Simulation summary

DFT-PBEsol run on Sr2Ca2Mg [I4/mmm], (100) surface, 8.3 Å film finished: average nearest-neighbor distance = 3.664 angstrom, extent of the slab's atomic coordinates along the surface normal = 7.091 angstrom, separation of the closest pair of atoms = 3.569 angstrom
DFT-PBEsol run on RbTlS [No. 12], (110) slab, 12.6 Å film finished: average nearest-neighbor distance = 2.880 angstrom, extent of the slab's atomic coordinates along the surface normal = 11.76 angstrom, separation of the closest pair of atoms = 2.655 angstrom
DFT-HSE06 run on InAl3PAs3 [P3m1], (11-20) surface, 10.1 Å film finished: average nearest-neighbor distance = 2.432 angstrom, extent of the slab's atomic coordinates along the surface normal = 9.050 angstrom, separation of the closest pair of atoms = 2.310 angstrom
DFT-r2SCAN run on Mo2Cr [No. 164], (0001) slab, 7.9 Å film finished: average nearest-neighbor distance = 2.493 angstrom, extent of the slab's atomic coordinates along the surface normal = 6.566 angstrom, separation of the closest pair of atoms = 2.437 angstrom